- trimolybdenum silicide [Pm-3n], anti-site disordering, chemical long-range order 0.75 on a scale from 0 for random to 1 for ordered, stationary atoms, mean over directions: PBEsol + Kubo-Greenwood (remark: not checked against measurements) ρ_res 97.8 uOhm cm
- Al4Ca [I4/mmm], randomly placed Ca vacancies, 6.0 per 100 lattice sites, or 30% of the Ca sites, atoms at rest, averaged over directions: PBEsol + Kubo-Greenwood (remark: not checked against measurements; the extrapolation to zero broadening is over 20% unsure; may be somewhat high, as the method gives the perfect crystal a resistivity too; a cell changed shape, which a film might not allow) ρ_res 17.8 uOhm cm, concentration-normalised residual resistivity of the defects 3.0 μΩ cm per % of sites
- ruthenium aluminide [Pm-3m], randomly distributed W_Al substitutional defects, Al-site fraction 6%, overall site fraction 2.8/100, no phonons, direction-averaged: r2SCAN + Kubo-Greenwood on PBEsol geometries (remark: not checked against measurements) ρ_res 13.4 uOhm cm, concentration-normalised residual resistivity of the defects 4.7 μΩ cm per % of sites
- Re2Al [I4/mmm], antisite disorder, long-range order parameter 0.74, where 1 is ordered and 0 random, atoms at rest, averaged over directions: r2SCAN + Kubo-Greenwood on PBEsol geometries (remark: not checked against measurements; a cell changed shape, which a film might not allow) ρ_res 213 uOhm cm
- a-Ru60W15N25, melt-quenched, frozen ions: LDA + Kubo-Greenwood on PBEsol geometries (remark: the same calculation in r2SCAN missed its lab check on glasses; a learned potential made the glass) electrical resistivity in the T → 0 limit 137 uOhm cm
- platinum silicide [Pnma], O atoms dispersed at random in the lattice interstices, concentration of 3.0 per 100 host sites, no thermal vibrations, isotropic average: r2SCAN + Kubo-Greenwood on PBEsol geometries (remark: not checked against measurements; the perfect host distorts too; part may come from the host's own distortion; many defects may have changed form on relaxing) ρ_res 112 uOhm cm, concentration-normalised residual resistivity of the defects 37 μΩ cm per % of sites
- molybdenum disilicide [I4/mmm], randomly distributed B_Si substitutional defects, Si-site fraction 18%, overall site fraction 12.2/100, no phonons, direction-averaged: r2SCAN + Kubo-Greenwood on PBEsol geometries (remark: not checked against measurements; the host has few or slow carriers, so it may be off severalfold) ρ_res 76.9 uOhm cm, concentration-normalised residual resistivity of the defects 6.3 μΩ cm per % of sites
- Mo3Al [Pm-3n], randomly placed Mo vacancies, 6.2 per 100 lattice sites, or 8% of the Mo sites, atoms at rest, averaged over directions: PBEsol + Kubo-Greenwood (remark: not checked against measurements) ρ_res 152 uOhm cm, concentration-normalised residual resistivity of the defects 24 μΩ cm per % of sites
- pentatungsten trisilicide [I4/mcm], randomly located silicon vacancy defects (V_Si), Si-site fraction 17%, overall site fraction 6.2/100, no phonons, direction-averaged: LDA + Kubo-Greenwood on PBEsol geometries (remark: not checked against measurements; spin-orbit coupling, which is left out, would probably raise it) ρ_res 99.2 uOhm cm, concentration-normalised residual resistivity of the defects 16 μΩ cm per % of sites
- ruthenium monosilicide [Pm-3m], randomly distributed Ru_Si substitutional defects, Si-site fraction 12%, overall site fraction 6.1/100, no phonons, direction-averaged: PBEsol + Kubo-Greenwood (remark: not checked against measurements) ρ_res 159 uOhm cm, concentration-normalised residual resistivity of the defects 26 μΩ cm per % of sites
- titanium [P63/mmc], randomly distributed Si_Ti substitutional defects, concentration of 3.1 per 100 host sites, no thermal vibrations, isotropic average: LDA + Kubo-Greenwood on PBEsol geometries (remark: not checked against measurements) ρ_res 67.4 uOhm cm, concentration-normalised residual resistivity of the defects 22 μΩ cm per % of sites
- TaN [Fm-3m], randomly placed Al atoms on Ta sites, 2.9 per 100 lattice sites, or 6% of the Ta sites, atoms at rest, averaged over directions: PBEsol + Kubo-Greenwood (remark: not checked against measurements; unreliable and perhaps mostly an artifact, as the method gives even the perfect crystal a sizable resistivity; the perfect host distorts too; part may come from the host's own distortion) ρ_res 41.4 uOhm cm, concentration-normalised residual resistivity of the defects 14 μΩ cm per % of sites
- trititanium aluminide [P63/mmc], randomly located titanium vacancy defects (V_Ti), Ti-site fraction 8%, overall site fraction 6.2/100, no phonons, direction-averaged: LDA + Kubo-Greenwood on PBEsol geometries (remark: not checked against measurements; unreliable and perhaps mostly an artifact, as the method gives even the perfect crystal a sizable resistivity; the host has few or slow carriers, so it may be off severalfold) ρ_res 176 uOhm cm, concentration-normalised residual resistivity of the defects 28 μΩ cm per % of sites
- cobalt disilicide [Fm-3m], C atoms dispersed at random in the lattice interstices, 12.1 per 100 host sites, initial site from a DFT search, static lattice, directionally averaged: r2SCAN + Kubo-Greenwood on PBEsol geometries (remark: not checked against measurements; the interstitials may not be on their most stable site; another site could change it twofold or more; the lattice partly rebuilt itself on relaxing; some light atoms bonded to each other; not fully relaxed) ρ_res 150 uOhm cm, concentration-normalised residual resistivity of the defects 12 μΩ cm per % of sites
- ditantalum nitride [P-3m1], randomly located tantalum vacancy defects (V_Ta), Ta-site fraction 5%, overall site fraction 3.0/100, no phonons, direction-averaged: PBEsol + Kubo-Greenwood (remark: not checked against measurements) ρ_res 59.8 uOhm cm, concentration-normalised residual resistivity of the defects 20 μΩ cm per % of sites
- nickel monosilicide [Pnma], randomly distributed Si_Ni substitutional defects, Ni-site fraction 12%, overall site fraction 6.2/100, no phonons, direction-averaged: LDA + Kubo-Greenwood on PBEsol geometries (remark: not checked against measurements; a cell changed shape, which a film might not allow) ρ_res 77.6 uOhm cm, concentration-normalised residual resistivity of the defects 12 μΩ cm per % of sites
- zirconium trialuminide [I4/mmm], randomly distributed Zr_Al substitutional defects, Strukturbericht D023, 5.8 defects/100 lattice sites = 8% of Al sites, directional average without thermal displacements: PBEsol + Kubo-Greenwood (remark: not checked against measurements) ρ_res 147 uOhm cm, concentration-normalised residual resistivity of the defects 25 μΩ cm per % of sites
- molybdenum [Im-3m], N atoms dispersed at random in the lattice interstices, concentration of 12.0 per 100 host sites, no thermal vibrations, isotropic average: LDA + Kubo-Greenwood on PBEsol geometries (remark: not checked against measurements) ρ_res 58.5 uOhm cm, concentration-normalised residual resistivity of the defects 4.9 μΩ cm per % of sites
- dinickel silicide [Pnma], anti-site disordering, chemical long-range order 0.51 on a scale from 0 for random to 1 for ordered, stationary atoms, mean over directions: PBEsol + Kubo-Greenwood (remark: not checked against measurements; the lattice partly rebuilt itself on relaxing; a cell changed shape, which a film might not allow) ρ_res 83.2 uOhm cm
- W2N [I41/amd], randomly placed Si atoms on W sites, 6.2 per 100 lattice sites, or 9% of the W sites, atoms at rest, averaged over directions: r2SCAN + Kubo-Greenwood on PBEsol geometries (remark: not checked against measurements; many defects may have changed form on relaxing) ρ_res 118 uOhm cm, concentration-normalised residual resistivity of the defects 19 μΩ cm per % of sites
- a-Mo65C35, melt-quenched, frozen ions: PBEsol + Kubo-Greenwood (remark: the same calculation in r2SCAN missed its lab check on glasses; some light atoms bonded to each other; a learned potential made the glass) electrical resistivity in the T → 0 limit 135 uOhm cm
- CaSi2 [R-3m], randomly placed Si vacancies, 6.1 per 100 lattice sites, or 9% of the Si sites, atoms at rest, averaged over directions: r2SCAN + Kubo-Greenwood on PBEsol geometries (remark: not checked against measurements; over 15% unsure, as the sampled cells differ; the true value may be far higher, owing to localization; functionals differ widely on it) ρ_res 458 uOhm cm, concentration-normalised residual resistivity of the defects 76 μΩ cm per % of sites
- MoAl5 [R-3c], anti-site disordering, chemical long-range order -0.01 on a scale from 0 for random to 1 for ordered, stationary atoms, mean over directions: PBEsol + Kubo-Greenwood (remark: not checked against measurements; a cell changed shape, which a film might not allow) ρ_res 121 uOhm cm
- AlIr [Pm-3m], randomly distributed Ir_Al substitutional defects, Al-site fraction 12%, overall site fraction 6.1/100, no phonons, direction-averaged: LDA + Kubo-Greenwood on PBEsol geometries (remark: not checked against measurements; spin-orbit coupling, which is left out, would probably raise it; a cell changed shape, which a film might not allow) ρ_res 195 uOhm cm, concentration-normalised residual resistivity of the defects 32 μΩ cm per % of sites